Y4InSe3 (I4/mmm), (100) surface, 5.8 Å film by r2SCAN+rVV10 -> WF 3.40 eV
Hf₃VS₂Se₆ (Cm), atomically thin sheet, layer count 1 by LDA -> WF 5.79 eV
Ti2NbCN2 (I4/mmm), (001) surface, 12.8 Å film by LDA -> WF 3.38 eV
Ti₂CF₂ MXene, atomically thin sheet, 2 layers thick by r2SCAN -> WF 4.62 eV
V₅Cr₃, (110) thin film, ≈8 Å thick, Cr → Ti substitution at the outermost Cr sites by LDA -> WF 4.28 eV
Nb₂Ru₃Al(101) (P4/mmm), 11.7 Å slab by BEEF-vdW -> WF 3.84 eV
GdAl₂Si₂(11-20) (P-3m1), 8.3 Å slab by r2SCAN -> WF 4.06 eV
Ba₅ZnIn₂, (010) thin film, thickness: approx. 7 Å, indexing: ordered cell, substitution: Sr for outermost Ba by optB88-vdW -> WF 2.55 eV
TaMoS₃Se (Cm), atomically thin sheet, 2 layers thick by HSE06+D3(BJ) (remark: doubtful) -> WF 6.01 eV
NiAs-type IrSb(11-20), 6.0 Å slab by PBEsol -> WF 4.87 eV
UMoC₂(100) (Pnma), 11.2 Å slab by r2SCAN -> WF 3.75 eV
MgIrAgIn(110) (F-43m), 9.1 Å slab by HSE06 (remark: doubtful) -> WF 4.29 eV